{"formula": "WMoS3Te", "case": "2D form, +3.2% in-plane biaxial strain", "xc": "PBEsol", "remark": "doubtful", "electron affinity χ [eV]": 4.78}
{"formula": "SnInSbTe4", "case": "2D form", "xc": "vdW-DF-cx", "remark": "doubtful", "electron affinity χ [eV]": 4.93}
{"formula": "Ge2Bi2S5", "case": "2D form", "xc": "PBEsol", "electron affinity χ [eV]": 5.14}
{"formula": "indium monoselenide", "case": "2D form", "xc": "HSE06@PBE", "electron affinity χ [eV]": 4.18}
{"formula": "Na2BrI", "case": "sheet, on the lattice of Ag2BrI", "xc": "PBEsol+D3(BJ)+U", "remark": "doubtful", "electron affinity χ [eV]": 2.93}
{"formula": "GaB3N2P2", "case": "2D form, uniaxially strained in-plane by +2%, normal to a shortest lattice vector, remaining dimensions unchanged", "xc": "HSEsol", "remark": "doubtful", "electron affinity χ [eV]": 3.27}
{"formula": "Ge3TeSeS4", "case": "2D form", "xc": "r²SCAN", "remark": "doubtful", "electron affinity χ [eV]": 5.48}
{"formula": "SnGeS3", "case": "2D form, +2% in-plane biaxial strain", "xc": "LDA", "electron affinity χ [eV]": 3.90}
{"formula": "vanadium(III) chloride", "case": "2D form, with the lattice vectors of TiCl3", "xc": "r²SCAN+rVV10", "electron affinity χ [eV]": 6.23}
{"formula": "Sb4SSeTe4", "case": "2D form, +2% uniaxial strain along the shortest lattice vector, other dimensions fixed", "xc": "r²SCAN", "remark": "doubtful", "electron affinity χ [eV]": 4.24}
{"formula": "Mo2S2SeTe", "case": "sheet, +0.8% biaxial strain in its plane", "xc": "HSE06", "remark": "doubtful", "electron affinity χ [eV]": 4.28}
{"formula": "WMoO6", "case": "2D form, +1% in-plane biaxial strain", "xc": "PBEsol", "remark": "doubtful", "electron affinity χ [eV]": 7.57}
{"formula": "Sn2SeTe", "case": "2D form", "xc": "HSE06", "electron affinity χ [eV]": 3.27}
{"formula": "PbFI", "case": "2D form, +2% in-plane uniaxial strain perpendicular to the shortest lattice vector", "xc": "HSE06", "electron affinity χ [eV]": 4.03}
{"formula": "InGa2TeSe2", "case": "sheet, +3% uniaxial strain in its plane, at right angles to a shortest lattice vector, other dimensions held", "xc": "HSE06@PBE", "remark": "doubtful", "electron affinity χ [eV]": 3.96}
{"formula": "zirconium nitride iodide", "case": "2D form, with the lattice vectors of UNI", "xc": "PBEsol", "electron affinity χ [eV]": 4.44}
{"formula": "SnInBiTe4", "case": "2D form", "xc": "TASK", "remark": "doubtful", "electron affinity χ [eV]": 4.59}
{"formula": "ScSb3Se4Te2", "case": "2D form, +3% in-plane uniaxial strain perpendicular to the shortest lattice vector", "xc": "LDA", "remark": "doubtful", "electron affinity χ [eV]": 5.02}
{"formula": "Ge2S3Se", "case": "2D form", "xc": "HSEsol", "electron affinity χ [eV]": 5.60}
{"formula": "BiSb3SeTe5", "case": "sheet", "xc": "LDA", "remark": "doubtful", "electron affinity χ [eV]": 4.67}
{"formula": "Sb2S3", "case": "sheet, -0.8% uniaxial strain along a shortest lattice vector", "xc": "r²SCAN", "electron affinity χ [eV]": 4.00}
{"formula": "MoSeTe", "case": "sheet", "xc": "HSE06@PBE", "remark": "doubtful", "electron affinity χ [eV]": 3.18}
{"formula": "Ge2SeTe", "case": "2D form, +1.5% in-plane biaxial strain", "xc": "N12-SX", "remark": "doubtful: it relaxed to a cell whose proportions differ from the given one's by over 8%", "electron affinity χ [eV]": 3.17}
{"formula": "USbAsO6", "case": "2D form", "xc": "HISS", "remark": "doubtful", "electron affinity χ [eV]": 2.69}
{"formula": "CdSnSeTe", "case": "2D form", "xc": "PBEsol", "remark": "doubtful", "electron affinity χ [eV]": 4.54}
{"formula": "SnMgSSe", "case": "sheet", "xc": "WC", "remark": "doubtful", "electron affinity χ [eV]": 4.26}
{"formula": "GeBiSbS4", "case": "2D form", "xc": "sX-LDA", "remark": "doubtful", "electron affinity χ [eV]": 6.25}
{"formula": "ScSbSe3", "case": "2D form, +1.6% in-plane biaxial strain", "xc": "HSE06", "remark": "doubtful", "electron affinity χ [eV]": 5.12}
{"formula": "WCrO6", "case": "2D form, with the lattice vectors of WMoO6", "xc": "PBEsol", "remark": "doubtful", "electron affinity χ [eV]": 8.26}
{"formula": "Ge2Bi2Se5", "case": "sheet, +1% biaxial strain in its plane", "xc": "sX-LDA", "remark": "doubtful: the cell may not be fully relaxed", "electron affinity χ [eV]": 5.28}
{"formula": "Ti2SSe3", "case": "sheet, on the lattice of Sn2SSe3", "xc": "r²SCAN", "remark": "doubtful: the cells may differ in a second way, such as a distortion that only some of them made, so their differences needn't come from the stated change", "electron affinity χ [eV]": 5.46}
{"formula": "tin(IV) sulfide", "case": "2D form, +2.4% in-plane biaxial strain", "xc": "LDA", "electron affinity χ [eV]": 5.53}